DFT results

1. gaseous Mo(CO)3: PBE0-D3(BJ) R(Mo-C), central atom-ligand 1.895 angstrom, partial charge on the central Mo from IAO population analysis 0.23 e, Bader charge of the central Mo atom 1.05 e
2. the transition state of the gas-phase protolysis Mo(CH2CHCH2)Cp(CO)2 + N2H4 → Mo(NH2NH)Cp(CO)2 + CH3CHCH2, singlet path: ωB97X-D3(BJ) bond-breaking Mo···C distance 2.51 angstrom, MBO of the breaking Mo–C bond 0.78, bond-breaking H···N distance 1.44 angstrom, MBO of the breaking H–N bond 0.30, length of the developing molybdenum–nitrogen bond 2.14 angstrom, Mayer bond order between the bond-forming Mo and N atoms 0.71
3. gaseous Mo(iPr)Cl5⁻, doublet, anion of: pentachloro(isopropyl)molybdenum: ωB97X-D3(BJ) distance between the central Mo atom and a coordinating C atom 2.164 angstrom, shortest centre–ligand Mo–Cl bond distance 2.329 angstrom, maximum centre-to-ligand Mo–Cl distance 2.424 angstrom, min ∠C-Mo-Cl 75 degrees, largest ∠C–Mo–Cl 153 degrees, minimum Cl-Mo-Cl angle 78 degrees
4. gaseous Mo(CO)(PF3), name: carbonyl(trifluorophosphine)molybdenum: ωB97X-D3(BJ) (remark: a ground state's spin is unsure) Mo–C separation 1.909 angstrom, Mo–P separation 2.202 angstrom, C-Mo-P bond angle 79 degrees
5. the transition state of the gas-phase ligand exchange MoCp(CO)2(NO) + AlH3 → MoH(CO)2(NO) + AlH2Cp, singlet path, step 1 of 2: ωB97X-D3(BJ) Mo-C internuclear distance for the bond broken in going from reactants to products 2.40 angstrom, Mo–C Mayer BO (bond cleaved in the reaction) 1.37, Al-H internuclear distance for the bond broken in going from reactants to products 1.60 angstrom, Al–H Mayer BO (bond cleaved in the reaction) 0.72, Mo–H distance (bond formed in the reaction) 2.37 angstrom, Mayer bond order of the Mo–H bond formed in the reaction 0.17
6. gaseous Mo(CO)(N2), name: carbonyl(dinitrogen)molybdenum: ωB97X-D3(BJ) (remark: a ground state's spin is unsure) Mo–C separation 2.016 angstrom, distance between the central Mo atom and a coordinating N atom 2.142 angstrom, C-Mo-N bond angle 180 degrees
7. reactant complex of the gas-phase reaction Mo(MeCp)(CO)2(NO) + C6H5OH → Mo(OC6H5)(CO)2(NO) + MeCpH, singlet; second reactant: a molecular model of a phenolic hydroxyl; surface modeled: an oxidised carbon mask, or a resist; MeCpH: 1-methylcyclopentadiene: ωB97X-D3(BJ) Mo-C internuclear distance for the bond broken in going from reactants to products 2.33 angstrom, Mo–C Mayer BO (bond cleaved in the reaction) 1.79, H-O internuclear distance for the bond broken in going from reactants to products 0.97 angstrom, H–O Mayer BO (bond cleaved in the reaction) 0.94, Mo–O distance (bond formed in the reaction) 4.47 angstrom, Mayer bond order of the Mo–O bond formed in the reaction 0.00
8. gaseous MoMeCl2, name: dichloro(methyl)molybdenum: ωB97X-D3(BJ) Mo–C separation 2.075 angstrom, distance between the central Mo atom and a coordinating Cl atom 2.256 angstrom, min ∠C-Mo-Cl 115 degrees, largest ∠C–Mo–Cl 116 degrees, angle between two Mo–Cl bonds 127 degrees
9. gaseous Mo(CO)(NO)⁺, triplet, cation of: carbonyl(nitrosyl)molybdenum: ωB97X-D3(BJ) Mo–C separation 2.077 angstrom, Mo–N separation 1.774 angstrom, C-Mo-N bond angle 87 degrees
10. gas-phase formation of MoO(C2H5)Cl3 and Al(C2H5)2Cl from MoOCl4 and Al(C2H5)3 via ligand exchange: ωB97X-D3(BJ) new Mo–C bond length in the first product 2.16 angstrom, Mo-C Mayer BO (bond formed, product 1) 1.00, Hirshfeld stockholder charge on the first product's molybdenum atom 0.80 e, Al-Cl distance (new bond, second product) 2.11 angstrom, Al-Cl Mayer BO (bond formed, product 2) 1.14, Hirshfeld partial charge q(Al) in the second product 0.56 e
11. transition state of the gas-phase reaction Mo(MeCp)(CO)2(NO) + Si(OH)(NH2)3 → Mo(OSi(NH2)3)(CO)2(NO) + MeCpH, singlet path; second reactant: a molecular model of a silanol on nitride; surface modeled: silicon nitride; MeCpH: 1-methylcyclopentadiene: ωB97X-D3(BJ) (remark: another of the model's groups binds in the highest saddle, which may lie too low) bond-breaking Mo···C distance 2.66 angstrom, MBO of the breaking Mo–C bond 0.67, bond-breaking H···O distance 1.23 angstrom, MBO of the breaking H–O bond 0.40, length of the developing molybdenum–oxygen bond 2.19 angstrom, Mayer bond order between the bond-forming Mo and O atoms 0.41
12. gaseous Mo(CO)2(PF3)⁻, doublet, anion of: dicarbonyl(trifluorophosphine)molybdenum: ωB97X-D3(BJ) distance between the central Mo atom and a coordinating C atom 1.899 angstrom, Mo–P separation 2.188 angstrom, angle between two Mo–C bonds 85 degrees, C-Mo-P bond angle 83 degrees
13. product complex of the gas-phase ligand exchange Mo(CH2CHCH2)Cp(CO)2 + BH3 → MoHCp(CO)2 + BH2CH2CHCH2, singlet: ωB97X-D3(BJ) Mo-C internuclear distance for the bond broken in going from reactants to products 3.55 angstrom, Mo–C Mayer BO (bond cleaved in the reaction) 0.00, B-H internuclear distance for the bond broken in going from reactants to products 1.35 angstrom, B–H Mayer BO (bond cleaved in the reaction) 0.52, Mo–H distance (bond formed in the reaction) 1.79 angstrom, Mayer bond order of the Mo–H bond formed in the reaction 0.41
14. gaseous MoPhCl5: PBE0-D3(BJ) R(Mo-C), central atom-ligand 2.113 angstrom, shortest Mo-Cl bond length (center to ligand) 2.273 angstrom, longest center-to-ligand Mo-Cl distance 2.357 angstrom, partial charge on the central Mo from IAO population analysis 1.26 e, Bader charge of the central Mo atom 2.18 e
15. gas-phase reaction Mo(MeCp)(CO)2(NO) + Si(OH)(NH2)3 → Mo(OSi(NH2)3)(CO)2(NO) + MeCpH, second reactant: a molecular model of a silanol on nitride; surface modeled: silicon nitride; MeCpH: 1-methylcyclopentadiene: ωB97X-D3(BJ) reacting Mo-C bond length in reactant 1 2.33 angstrom, Mayer bond index for the Mo-C bond that reacts in the first reactant 1.75, Mo partial charge in the first reactant (Hirshfeld scheme) 0.35 e, length of the reacting H–O bond in the second reactant 0.96 angstrom, MBO(H–O) for the reacting bond in the second reactant 0.94